Simulation summary

Experiment gives undoped ZnTiO3 (R-3) a band gap of 3.06 eV.
Task: estimate the r2SCAN result for Ge at the Zn position in ecandrewsite (ZnTiO3) (sublattice concentration 1/8).
Answer: calculated largest Eg near the Fermi energy 1.778 eV and calculated energy gap between occupied and unoccupied states 1.615 eV

Task: estimate the PET-OMat-S+D3(BJ) (machine-learned potential) result for YSc2H3I6 in Cm.
Answer: volume 23.8 A^3/atom

Q: What does HISS give for Fe at the Ir position in IrAg2Zn5 in C2/m (sublattice concentration 1/4)?
A: The density of electronic states g(E) within roughly 0.4 eV on either side of the Fermi level is 0.227 states/eV per atom, the spin polarisation in the vicinity of the Fermi level is 4.81 % and the highest spin magnetic moment among all atomic sites is 2.983 μ_B.

Q: What does r2SCAN+rVV10 give for an ultrathin sheet of RhTeCl in C2/m (1-layer)?
A: The average electron effective mass is 0.44 m_0.

Q: What does HSE06 give for a neutral Rh self-interstitial in CaRh2O6 in P-31m (calculated in a cell of 27 atoms)?
A: The density of electronic states g(E) within roughly 0.4 eV on either side of the Fermi level is 0.130 states/eV per atom, the spin polarisation in the vicinity of the Fermi level is -99.89 %, the net spin magnetisation per cell is 9 μ_B and the highest spin magnetic moment among all atomic sites is 0.901 μ_B.

Task: estimate the r2SCAN result for CaFeSbO5 in C2/c.
Answer: highest spin magnetic moment among all atomic sites 3.832 μ_B

Task: estimate the rMS-RPBEl result for a sheet of FeNiSe4 in C2/m (2 layers).
Answer: work function 5.07 eV

Task: estimate the r2SCAN result for Ge substituting for Si in MgCu2SiS4 in Pmn21 (1 in 4).
Answer: unit-cell parameter a 7.563 Å, b 6.430 Å, lattice parameter c 6.185 Å, doped-site bond distance d_avg, averaged over the 4 nearest neighbours 2.237 Å and relative change in mean atomic volume 0.878 %

Task: estimate the PET-OMat-S (machine-learned potential) result for FeRh5Pt4 in P4/mmm (remark: not the ground state).
Answer: modulus of rigidity (Hill average) 94.92 GPa, Hill-averaged Young's modulus 244.8 GPa, single-crystal elastic constant C11 318.6 GPa, single-crystal elastic constant C12 90.28 GPa, single-crystal elastic constant C13 158.1 GPa and single-crystal elastic constant C33 302.0 GPa

Q: What does PET-OMat-S (machine-learned potential) give for a neutral Cu-site vacancy in BaCuPS4 in I-4 (28-atom host supercell, chemical potentials taken from the elemental phases)?
A: The formation enthalpy is 0.24 eV.

Task: estimate the r2SCAN result for the (110) surface of ZnAl in P4/mmm (9.9 Å film).
Answer: work function 4.52 eV

Task: estimate the HSE06 result for N at the O position (site 4 of 7) in Na2ZrGe2O7 in P-1 (sublattice concentration 1/14).
Answer: calculated largest Eg near the Fermi energy 2.933 eV, calculated energy gap between occupied and unoccupied states 2.933 eV, net spin magnetisation per cell 1 μ_B and highest spin magnetic moment among all atomic sites 0.658 μ_B

Task: estimate the SOGGA result for Bi at the Hf position (next to 6 Te) in Hf2ZrSeTe5 in P3m1 (sublattice concentration 1/8).
Answer: density of electronic states g(E) within roughly 0.4 eV on either side of the Fermi level 0.291 states/eV per atom

Q: What does LDA give for a neutral Mn-site vacancy in MnIr3Al2 in P4/mmm (calculated in a cell of 24 atoms)?
A: The density of electronic states g(E) within roughly 0.4 eV on either side of the Fermi level is 0.458 states/eV per atom, the spin polarisation in the vicinity of the Fermi level is 19.81 %, the net spin magnetisation per cell is 3.272 μ_B and the highest spin magnetic moment among all atomic sites is 3.307 μ_B.

Q: What does r2SCAN+rVV10 give for a neutral Ni-site vacancy in VNi2Ga in P6_3/mmc (calculated in a cell of 32 atoms) (remark: doubtful)?
A: The density of electronic states g(E) within roughly 0.4 eV on either side of the Fermi level is 0.684 states/eV per atom, the spin polarisation in the vicinity of the Fermi level is 7.33 %, the net spin magnetisation per cell is 0.969 μ_B and the highest spin magnetic moment among all atomic sites is 1.715 μ_B.

Task: estimate the PBEsol result for Ir at the Pt position (11-fold site) in Pt5SnP in P4/mmm (sublattice concentration 1/20).
Answer: substitution energy E_sub 0.18 eV

Q: What does r2SCAN give for WPtCu in P4/nmm?
A: The volume is 14.2 A^3/atom.

Q: What does PBEsol give for Pd substituting for Sn in A15 V3Sn in Pm-3n (1 in 8)?
A: The substitution energy E_sub is 0.10 eV.

Task: estimate the r2SCAN result for a neutral Co interstitial in HfCoNiSi3 in R3m (24-atom cell, from the pure elements).
Answer: formation enthalpy -0.65 eV

Q: What does HSE06 give for a neutral Sc self-interstitial in ScSnF5 in C2/c (calculated in a cell of 28 atoms)?
A: The calculated largest Eg near the Fermi energy is 2.297 eV, the calculated energy gap between occupied and unoccupied states is 1.155 eV, the net spin magnetisation per cell is 1 μ_B and the highest spin magnetic moment among all atomic sites is 0.165 μ_B.

Q: What does LDA give for a neutral Ca-site vacancy in CaScAu4Al2 in R-3m (calculated in a cell of 32 atoms)?
A: The density of electronic states g(E) within roughly 0.4 eV on either side of the Fermi level is 0.469 states/eV per atom.

Q: What does rev-vdW-DF2 give for Mo2Se3Te in P2/m?
A: The volume is 21.8 A^3/atom.

Q: What does PBEsol give for Bi at the In position in CsCl-type RhIn (sublattice concentration 1/16)?
A: The substitution energy E_sub is 1.72 eV.

Task: estimate the PBEsol result for Ba5Mg in C2/m.
Answer: bulk modulus 10 GPa